First-principles data

crystal & case & theory & remark & result \\
\hline
Rh_6/m-HfO$_{2}$(-111) (clean surface) & most stable isomer not lying flat on the surface & r2SCAN+rVV10 & - & r$_{min}$(Rh-Rh) within the cluster 2.45 Å; shortest adsorbate–O(surface) distance 2.07 Å; q$_{B}$(cluster) 0.13 e; Hirshfeld net spin population N↑ − N↓ of the cluster 3.9 Bohr magnetons; cluster/support interaction energy with the isolated cluster kept at its adsorbed geometry (positive for attraction) 7.76 eV \\
aqueous cleavage of the In-O bond of In(OH)2(H2O)-OGa(OH)2(H2O) (a cluster model of an oxide of In, Ga, Zn or Sn, such as IGZO or ITO) by F⁻ & 3 additional explicit water molecules, 1 M etchant, pathway in which the metal first binds the incoming group & PBE0-D3(BJ)/SMD//B3LYP-D4 & this method missed its lab check; includes the metal's uptake of water; the metal may hold too few waters; forms with a further bridge, which can be much lower, were left out & relative Gibbs energy of the pre-reactive complex (25 °C, separated reactants as zero) -24.2 kJ/mol; Gibbs energy of activation Δ‡G for TS1 measured from the isolated reactants (formation of the In-F bond, 25 °C) 4.8 kJ/mol; ΔG(separated reactants → intermediate) at 25 °C, with the bond still intact and a new ligand other than water on the metal -28.4 kJ/mol; ΔG(isolated reactants → transition state 2) for cleavage of the In–O bond at 25 °C -1.7 kJ/mol; Gibbs free energy of the product complex relative to the separated reactants at 25 °C -13.7 kJ/mol \\
amorphous Ta2O5 with 4.7 OH per nm² & reaction C4H9S* + H2O → BuSH + OH* at a full inhibitor layer of butanethiol (bound by BuSH + OH* → C4H9S* + H2O; 3.1 per nm²), 1.27 nm² cell & ωB97M-V//r2SCAN+rVV10 & r2SCAN+rVV10 missed its lab check on layers' densities and losses; one patch of a glass that a learned potential made; the slab has a lower form & reaction barrier from the adsorbed state 0.72 eV; saddle-point energy relative to the isolated reactants -0.17 eV; ΔE$_{r}$ for forming the adsorbed products from the non-interacting reactants -0.79 eV; overall energy change of reaction from isolated reactants to isolated products 0.09 eV; by-product desorption energy 0.88 eV \\
gas-phase reaction Sr(NEt2)2 → SrH(NEt2) + EtN=CHMe & - & ωB97M-V//PBE0-D3(BJ) & not checked against measurements; the saddle lies below the separated products & one-step activation enthalpy at 298 K 82.0 kJ/mol; G$_{TS}$ − G$_{reactants}$ at 298 K and 1 bar, single step 85 kJ/mol; G$_{TS}$ − G$_{reactants}$ at 500 K and 1 bar, single step 86 kJ/mol; G$_{TS}$ − G$_{reactants}$ at 700 K and 1 bar, single step 87 kJ/mol \\
hydroxylated α-Al$_{2}$O$_{3}$(0001) slab bearing 15.3 bridging OH per square nanometer of surface & band of the O-H stretch of hydrogen-bonded OH bonded to two Al (2 modes per cell) at the reacting site before the step O-H* + MoCl5 → O-MoCl4* + HCl, supercell cross-section 1.4 nm² & rev-vdW-DF2 & such values missed their lab check in r2SCAN+rVV10 & intensity-weighted band center in the harmonic approximation 3425 cm^-1 \\
amorphous InGaZnO$_{4}$ capped with amorphous SiO$_{2}$ & O atom (bonded to 2 Si at 1.67 to 1.68 Å and 1 In at 2.34 Å; 5.4 Å from the defect's centre; 2.9 Å into the amorphous SiO2 from the interface) at an O vacancy (charge +2; 1.3 Å into the amorphous InGaZnO4 from the interface) in a stack & HSE06 ΔSCF & atoms' shifts narrowly missed their lab check; one small model of the interface; includes a wider rearrangement of the stack; atoms move off their sites; includes this model's interface dipole; not converged with the cell's size & core-level shift (CLS) of O 1s from its mean binding energy inside the pristine (defect-free) amorphous InGaZnO$_{4}$ 2.74 eV \\
CH$_{2}$CNHCH$_{2}$* → CH$_{2}$CNHCH* + H* on Rh(111) & - & harmonic transition-state theory on optB88-vdW//rev-vdW-DF2 & the same calculation in rev-vdW-DF2 missed its lab check on barriers & log10(k$_{f}$/s⁻¹) at 200 °C 7.1; log10(k$_{f}$/s⁻¹) at 300 °C 8.2; log10(k$_{f}$/s⁻¹) at 400 °C 9.0; lg(k$_{rev}$/s⁻¹) at 300 °C, site-normalised, unit coverages 7.4 \\
wurtzite AlN with 16.7% Sc on the cation sublattice & (0001) film, ε$_{xx}$ = ε$_{yy}$ = +2%, single SQS cell (Al$_{40}$Sc$_{8}$N$_{48}$) & r2SCAN+rVV10 & - & calculated density 3.270 g cm⁻³; effective polar phonon frequency perpendicular to the c axis 617 cm^-1; effective frequency of polar phonons polarized along c 517 cm^-1 \\
gas-phase silylation reaction MoO$_{2}$Cl$_{2}$ + SiH$_{2}$Cl$_{2}$ → MoO$_{2}$(SiHCl$_{2}$)Cl + HCl & - & r2SCAN-D4//ωB97X-D3(BJ) & not checked against measurements; a species has a lower, rearranged form & ΔH$_{rxn}$ at 298 K 125.3 kJ/mol \\
substrate-free alpha-Ga$_{2}$O$_{3}$ film (R-3c corundum) with (11-20) orientation and 3 layers of cations & pristine surface, indexed using lattice parameters 5.0, 5.0 and 13.4 Å & HSE06 on r2SCAN+rVV10 geometries & not checked against measurements; it may have no barrier to the lower form; only metastable & E$_{surf}$ (mean of both faces) 1.50 J/m²; energy relative to the bulk β (C2/m) phase 675.7 meV per cation; magnitude of the vacuum-level step across the film 0.00 eV \\
gaseous BCl3(NHMe2) & - & PBE0-D3(BJ) & - & dipole moment 6.45 D; energy of the highest-lying occupied molecular orbital -7.92 eV; theoretical E$_{LUMO}$ − E$_{HOMO}$ 7.26 eV; ZPE correction to the electronic energy 277.0 kJ/mol; standard molar entropy at 298 K 387 J/(mol K); harmonic frequency of the strongest IR band 794 cm^-1 \\
Al(C$_{2}$H$_{5}$)$_{3}$F* dissociation to Al(C$_{2}$H$_{5}$)$_{3}$* + F* on the IrAl(110) surface exposing both Al and Ir & - & rev-vdW-DF2 & - & stretched Al-F bond length in the TS geometry (bond breaking) 5.23 Å; magnitude of the imaginary vibrational wavenumber at the saddle point, slab kept rigid 73 cm^-1; net charge on the adsorbate at the saddle point (Bader partitioning) 0.04 e; ZPE difference between transition state and initial state -0.04 eV \\